Computed values

Within a mean-field microkinetic model on r2SCAN+rVV10//rev-vdW-DF2 (worse than guessing on published processes), thermally driven ALD of rhodium on Rh(111) in [RhCp(η4-butadiene)]–CH3CH2I–H2 ABC cycles (doses: 10 Pa for 2 s then 100 Pa for 10 s then 100 Pa for 10 s, with 5 s purges) (remark: this model missed its lab check; the precursor already loosens a ligand as it lands; the model has no sink for the precursor's carbon, so any that stays limits growth; the slab's lower magnetic state isn't used; no growth of Rh; that may be false, as this functional puts deposition too far uphill; a gap in growth may be false, as a full layer can jam in the model) is found to have a net number of Rh atoms deposited per unit area per cycle at 100 °C of 0.00 atoms/nm².
thermal atomic layer deposition of RhSi from Rh(CH2CHCH2)3 and then SiH3Cl on the silicon-terminated RhSi(011) surface (MnP structure, b < a < c) (doses: 10 Pa for 2 s then 100 Pa for 10 s, with 5 s purges) was studied in a mean-field microkinetic model on optB88-vdW//rev-vdW-DF2 (worse than guessing on published processes) (remark: this model missed its lab check; growth from the precursor alone may be false; the precursor already loosens a ligand as it lands; the model has no sink for the precursor's carbon, so any that stays limits growth; some by-products' volatility is assumed; unlimited, CVD-like growth from an endless supply of gas, with solid C favoured), where its net number of Rh atoms deposited per unit area per cycle at 400 °C equals 6.2 atoms/nm² and its net number of Si atoms deposited per unit area per cycle at 400 °C equals 8.3 atoms/nm².